Computed values

[DFT-r2SCAN] amorphous InGaZnO4, O atom (bonded to 3 In and 1 Zn; 3.64 Å from the defect) at interstitial H (charge -1; as a hydroxyl; nearest metals Ga at 2.3 Å, Ga at 2.4 Å, Zn at 2.4 Å, In at 2.6 Å and Zn at 2.7 Å) (remark: not checked against measurements; a learned potential made the glass; it may ionize in a larger cell; metals trap two of the electrons, and in HSE06 such forms are almost never as stable as charge +1; includes a lasting rearrangement of the glass; without the cell's charged background, about 0.2 eV higher per unit of positive charge; with the core hole its sign may differ): initial-state O 1s binding-energy shift (relative to its element's mean in the defect-free film) = -0.01 eV, initial-state O 1s binding-energy shift (relative to the same atom without the defect) = 0.02 eV